| Crystal | Symmetry | System | Theory | Remark | Result |
|---|---|---|---|---|---|
| ordered MoSTe0.5Se0.5 | P3m1, No. 156 | - | LDA | - | calculated direct band gap 0.895 eV |
| BaSr2Nb3O9 | P4/mmm, No. 123 | ε_biax = +2.4% in the (110) plane | GGA-PBE | doubtful | strain-induced change in total energy 13.58 meV per atom |
| In2Ge2O7 | Fd-3m, No. 227 | - | rev-vdW-DF2 | - | electron effective mass m* 0.19 m0 |
| TiNb2MoCo8 | P-4m2, No. 115 | ε_biax = -2% in the (100) plane | GGA-PBE | - | lattice parameter c 6.544 angstrom; mass per unit volume 9.157 g cm⁻³; ⟨d_NN⟩ 2.441 angstrom; d_min(Nb–first shell) 2.677 angstrom; maximum distance from Nb to its first-shell neighbors 2.912 angstrom; out-of-plane strain ε_⊥ for the (100) orientation 1.575 % |
| melilite-type Sr2MgGe2O7 | - | uniaxial ε_[001] = +1%, ε_⊥ = 0 | GGA-PBEsol | - | strain-induced change in total energy 0.450 meV per atom; axial stress under uniaxial loading (tensile positive) 1.319 GPa |
| ordered MnS0.5Se0.5 | P3m1, No. 156 | - | GGA-PBEsol | not the ground state | enthalpy of formation -0.22 eV/atom |
| Li2LuCl5 | I4/m, No. 87 | -0.75% uniaxial strain parallel to [110] | LDA | - | V/N 21.2 A^3/atom |
| Hf2TiO6 | Immm, No. 71 | constrained to the Hf2ZrO6 lattice | SevenNet-0 (machine-learned potential) | without LO-TO splitting | highest Γ-point phonon frequency 617 1/cm |